First-principles data

zinc-blende InAs (F-43m), Si on As's site, charge -1; r²SCAN (remark: the host's gap nearly or wholly closes in this functional); on-site IFC of Si (isotropic) 10.7 eV/Å²
aluminum nitride AlN, silicon interstitial (Si(i)), charge state +2; HSE06 (remark: rough, as a distortion around the defect is nearly unstable); on-site force constant of Si along the softest direction 29.8 eV/Å²; middle eigenvalue of the on-site force-constant matrix of Si 29.8 eV/Å²; on-site spring constant k_max of silicon in the direction of greatest stiffness 32.3 eV/Å²
zinc-blende GaP (F-43m), Si on Ga's site, charge +1; HSE06; on-site IFC of Si (isotropic) 14.7 eV/Å²
3C-SiC (F-43m); HSE06; on-site IFC of Si (isotropic) 27.0 eV/Å²